Simulation summary

HSE06 ΔSCF on r²SCAN geometries predicts that an O atom (neighbours Ga at 1.84 Å (which has 4 O), Ga at 1.84 Å (4 O), Zn at 2.02 Å (4 O)) in reduced-density amorphous InGaZnO4 (ρ = 5.24 g cm⁻³) (defect-free, quenched sample 7) (remark: not checked against measurements; a learned potential made the glass) has a core-level O 1s binding-energy shift (relative to its element's mean in the defect-free film) of 0.43 eV.